Simulation summary

At the r2SCAN+U level, rock-salt manganese(II) oxide in #225 shows a bulk elastic modulus of 161 GPa. In experiments on MnO (Fm-3m), the bulk modulus is 154 GPa (polycrystal, 298 K).
At the r2SCAN meta-GGA level, the C_{i} defect in orthorhombic niobium nitride Nb3N in #62 shows an interstitial carbon binding energy of 0.79 eV, a ΔV_rel(C_i) of 3.2 Å^3 and a net cell magnetic moment change ΔM for one added C atom of 0.00 μ_B.
According to r2SCAN meta-GGA, the tetragonal scandium oxide Sc20O19 (120) surface in #87 has an adsorption energy of the undissociated H2 molecule with the r²SCAN meta-GGA of -0.22 eV.
At the r2SCAN+rVV10 level, SrAl2Te4 in P4/nbm shows a formation enthalpy of -1.00 eV per atom.
According to rev-vdW-DF2, cubic SbS7F48 in #229 has a density of 2.43 g/cm^3, an E_compound − E_competing phases of 21 meV atom⁻¹ and a DOS at the Fermi level of 0.42 per eV per atom.
At the r2SCAN meta-GGA level, orthorhombic calcium lanthanum oxide Ca2La2O5 in #64 shows a depth of the hole polaron level of 1.94 eV and a self-trapping energy of the hole polaron of 0.572 eV.
According to r2SCAN+rVV10, Ba4SnS5 in I4 has a density of 4.39 g/cm^3, an E_compound − E_competing phases of 40 meV atom⁻¹ and a cohesion energy of 4.80 eV per atom.
At the r2SCAN+rVV10 level, a neutral Te vacancy in Sb8Te9 in R-3m (Te-rich) shows a formation energy of 1.58 eV.
According to DFT (r2SCAN), monoclinic magnesium vanadium oxide Mg5VO6 in #12 (start: r²SCAN) has an Eg (r2SCAN starting point of G0W0) of 2.05 eV.
At the r2SCAN+D4 level, trigonal platinum aluminum telluride Pt2AlTe6 in #162 shows a layer exfoliation energy of 25.9 meV/Å² and an exfoliation energy E_exf (dispersion term omitted) of 7.61 meV/Å².
At the r2SCAN meta-GGA level, Mg5Al7O16 in P2/m shows a bulk elastic modulus of 188 GPa.
According to the study of a defect (r2SCAN, against HSE06's band edges, with one trapped carrier's self-interaction removed), the V_{Ca} defect in cubic calcium yttrium oxide CaY2O4 in #227 has an E_f(defect) at EF = (EV + EC)/2 for the most favorable chemical potentials of 1.82 eV.